Calculations on Cu₃O₄Y (Pm3̄n, cubic) with HISS yield a density of states within about 0.4 eV of the Fermi energy of 0.301 states/eV per atom.
Calculations on In₂MgPo₄ (I4̄2m, tetragonal) with DFT-r2SCAN yield an electron effective mass m* of 0.04 m_e.
Calculations on a neutral Irᵢ center in IrSc₃Te₂Y₃ (P31m, trigonal) (supercell size: 27 atoms) with BLYP yield a density of states within about 0.4 eV of the Fermi energy of 0.860 states/eV per atom.
With DFT-r2SCAN, we obtain for a neutral N-on-As antisite in Ga3AlN3As (Cm) (32-atom cell) a mean radial displacement of the defect's first coordination shell (positive outward) of -0.288 angstrom and a largest host-atom relaxation distance of 0.345 angstrom.
Calculations on P substituting for S (next to 3 Hf) in HfSn2S2Se4 (P3m1) (1 in 8) with r2SCAN+D3(BJ) yield a ΔE_sub of 2.79 eV.
Calculations on Br₅ClCs₂Ir(1 0 0) (I4mm, tetragonal) (7.4-Å-thick slab) with DFT-HSE06 yield an E_vac − E_VBM of 6.86 eV.
Calculations on Se substituting for S (4-fold site) in Rh3S8 (R-3) (1 in 24) with LAK yield a density of states within about 0.4 eV of the Fermi energy of 0.336 states/eV per atom.
Calculations on a Cl_Te center (site 2 of 2) in AsSn₂Te (P3̄m1, trigonal) (1/9 substitution) with N12 (remark: doubtful: it includes the strain energy of another functional's geometry) yield a ΔE_sub of -0.91 eV.